Calculated properties

The reaction H* + H* → H2(g) (recombinative desorption) at the two atoms of one dimer (Si-H and Si-H) on H-covered Si0.5Ge0.5(001)-2×1 (2.46 nm² cell) was studied in transition-state theory on HSE06-D3(BJ)//r²SCAN+rVV10 (remark: r2SCAN+rVV10 missed its lab check on barriers; one random arrangement of the alloy), where its log10 of the rate coefficient for crossing the barrier, in s⁻¹, at 400 °C equals -5.7, its log10 of the rate coefficient for crossing the barrier, in s⁻¹, at 600 °C equals -1.3, its log10 of the rate coefficient for crossing the barrier, in s⁻¹, at 800 °C equals 1.5 and its log10 of the rate coefficient for crossing the barrier, in s⁻¹, at 1000 °C equals 3.4.

The reaction Ge2H6(g) → Ge2H5* + H* (dissociative adsorption) at the two atoms of one dimer (bare Si and bare Si) on otherwise Cl-terminated Si(001)-(2×1) (in-plane supercell area of 2.36 nm²) was studied in transition-state theory on r²SCAN+rVV10 (remark: this method missed its lab check on barriers), where its log10 surface reaction rate constant (s⁻¹, from the adsorbed state, 1000 °C) equals 11.7.

The reaction Sn (adatom) + Ga (top layer) → Sn (top layer) + Ga (adatom) (an adatom's exchange into the top layer) on clean GaSb(110) (1.58 nm² cell) was studied in transition-state theory on rev-vdW-DF2//r²SCAN+rVV10 (remark: not checked against measurements), where its log10 of the rate coefficient for crossing the barrier, in s⁻¹, at 400 °C equals 6.4, its log10 of the rate coefficient for crossing the barrier, in s⁻¹, at 550 °C equals 7.6 and its log10 of the rate coefficient for crossing the barrier, in s⁻¹, at 700 °C equals 8.4.

Within transition-state theory on rev-vdW-DF2//r²SCAN+rVV10, the ligand transfer F* + Hacac → acac* + HF, which hands acac to a top Zn atom (originally bonded to 4 F and 1 O) on fluorinated (10-10) facet of wurtzite-phase ZnO carrying 11.9 F per square nanometre (surface area of 1.34 nm² per cell) (remark: r2SCAN+rVV10 missed its lab check on barriers; a higher saddle may lie on the way; the products lie above the transition state; the surface is metastable, as it has a lower form) is found to have a log10 k_ads→TS (s⁻¹) at 150 °C, adsorbed state as reactant of 6.1, a log10 k_ads→TS (s⁻¹) at 250 °C, adsorbed state as reactant of 7.3 and a log10 k_ads→TS (s⁻¹) at 350 °C, adsorbed state as reactant of 8.1.

Within transition-state theory on ωB97M-V//r²SCAN+rVV10, the reaction O-SiH2(NHtBu)* + H2O → O-SiH2(OH)* + tBuNH2 (co-reactant's ligand exchange; following O-H* + SiH2(NHtBu)2 → O-SiH2(NHtBu)* + tBuNH2; the grafted Si is bonded to one O of the surface) on amorphous SiO2 with 4.1 OH per nm² (1.45 nm² cell) (remark: r2SCAN+rVV10 missed its lab check on barriers; a higher saddle may lie on the way; one patch of a glass that a learned potential made) is found to have a log10 k_ads→TS (k in s⁻¹) at 300 °C of 11.3 and a log10 k_ads→TS (k in s⁻¹) at 400 °C of 11.6.

The reaction N-BCl2* + NH3 + NH3 → N-BCl(NH2)* + NH3·HCl (co-reactant's ligand exchange; following N-H* + BCl3 → N-BCl2* + HCl; the grafted B is bonded to one NH of the surface) on β-Si3N4(0001) with 6.0 NH2 and 6.0 NH per nm² (1.50 nm² cell) was studied in transition-state theory on r²SCAN+rVV10 (remark: this method missed its lab check on barriers; the products lie above the transition state), where its log10 k_ads→TS (k in s⁻¹) at 100 °C equals 8.5, its log10 k_ads→TS (k in s⁻¹) at 200 °C equals 9.4, its log10 k_ads→TS (k in s⁻¹) at 300 °C equals 10.0 and its log10 k_ads→TS (k in s⁻¹) at 400 °C equals 10.4.

The etch step *AlCl + *Cl → AlCl2(g) (the Al is an adatom, and takes Cl from the terrace) on (110) surface of RuAl with 6.0 terrace Cl per nm² (surface area of 1.00 nm² per cell) was studied in transition-state theory on rev-vdW-DF2//r²SCAN+rVV10 (remark: not checked against measurements; its electronic state is in doubt; r2SCAN+rVV10's magnetism here may be an artefact; the products lie above the transition state), where its log10 of the rate coefficient for barrier crossing in s⁻¹ at 25 °C equals 9.3, its log10 of the rate coefficient for barrier crossing in s⁻¹ at 250 °C equals 10.9 and its log10 of the rate coefficient for barrier crossing in s⁻¹ at 600 °C equals 11.7.

Within transition-state theory on HSE06-D3(BJ)//r²SCAN+rVV10 with a CCSD(T) cluster correction, the etch step (*Ge)(*GeH)2GeH + HF(g) + HF(g) → (*Ge)(*GeH)2GeF + HF(g) + H2(g) (HF replacing H, with a second HF as the proton's relay) on (110) surface of germanium with every outermost atom terminated by a single hydrogen atom (simulation cell of 1.36 nm²) (remark: r2SCAN+rVV10 missed its lab check on barriers) is found to have a log10 of the elementary-step rate constant in s⁻¹ from the adsorbed state at T = 25 °C of -16.2, a log10 of the elementary-step rate constant in s⁻¹ from the adsorbed state at T = 250 °C of -4.3 and a log10 of the elementary-step rate constant in s⁻¹ from the adsorbed state at T = 600 °C of 2.0.

The ligand transfer O* + MoF6 → O-MoF5* + F*, which hands F to a top Hf atom (originally bonded to 6 O) on bare monoclinic HfO2(-111) (1.31 nm² cell) was studied in transition-state theory on ωB97M-V//r²SCAN+rVV10 (remark: not checked against measurements; a higher saddle may lie on the way), where its log10 k_ads→TS (s⁻¹) at 150 °C, adsorbed state as reactant equals 10.8, its log10 k_ads→TS (s⁻¹) at 250 °C, adsorbed state as reactant equals 11.2 and its log10 k_ads→TS (s⁻¹) at 350 °C, adsorbed state as reactant equals 11.4.

Within transition-state theory on rev-vdW-DF2//r²SCAN+rVV10, the reaction H* + H* → H2(g) (recombinative desorption) at the two atoms of one dimer (Si-H and Si-H) on otherwise clean Si0.25Ge0.75(001)-(2×1) (A = 2.51 nm² per surface cell) (remark: r2SCAN+rVV10 missed its lab check on barriers; one random arrangement of the alloy) is found to have a log10 of the rate coefficient for crossing the barrier, in s⁻¹, at 300 °C of -5.7, a log10 of the rate coefficient for crossing the barrier, in s⁻¹, at 400 °C of -2.8 and a log10 of the rate coefficient for crossing the barrier, in s⁻¹, at 500 °C of -0.7.

The reaction H* + H* → H2(g) (recombinative desorption) at the two atoms of one dimer (Si-H and Si-H) on H-terminated Si(001)-(2×1) with one C atom in the nearest equivalent surface site not bonded to the reaction site (A = 2.36 nm² per surface cell) was studied in transition-state theory on RPBE//r²SCAN+rVV10 (remark: r2SCAN+rVV10 missed its lab check on barriers), where its log10 of the rate coefficient for crossing the barrier, in s⁻¹, at 400 °C equals -4.9, its log10 of the rate coefficient for crossing the barrier, in s⁻¹, at 600 °C equals -0.7, its log10 of the rate coefficient for crossing the barrier, in s⁻¹, at 800 °C equals 2.0 and its log10 of the rate coefficient for crossing the barrier, in s⁻¹, at 1000 °C equals 3.8.

The reaction N-AlMe2* + NH3 + NH3 → N-AlMe(NH2)* + CH4 + NH3 (co-reactant's ligand exchange; following N-H* + AlMe3 → N-AlMe2* + CH4; the grafted Al is bonded to one N and one NH2 of the surface) on AlN(10-10) with adsorbed NH2 (one per top Al) and H (one per top N) (A = 0.93 nm² per surface cell) was studied in transition-state theory on HSE06-D3(BJ)//r²SCAN+rVV10 (remark: r2SCAN+rVV10 missed its lab check on barriers; a higher saddle may lie on the way), where its log10 k_ads→TS (k in s⁻¹) at 100 °C equals -16.6, its log10 k_ads→TS (k in s⁻¹) at 200 °C equals -10.8, its log10 k_ads→TS (k in s⁻¹) at 300 °C equals -7.0 and its log10 k_ads→TS (k in s⁻¹) at 400 °C equals -4.3.

Within transition-state theory on HSE06-D3(BJ)//r²SCAN+rVV10, the reaction O-MoF5* + H2O → O-MoF4(OH)* + HF (co-reactant's ligand exchange; following O-H* + MoF6 → O-MoF5* + HF; the grafted Mo is bonded to one O of the surface) on α-phase Al2O3(0001) surface after hydroxylation, with an areal density of bridging OH of 15.3 nm⁻² (A = 1.37 nm² per surface cell) (remark: r2SCAN+rVV10 missed its lab check on barriers; the saddle may be that of another motion) is found to have a log10 k_ads→TS (k in s⁻¹) at 300 °C of 2.5 and a log10 k_ads→TS (k in s⁻¹) at 400 °C of 3.6.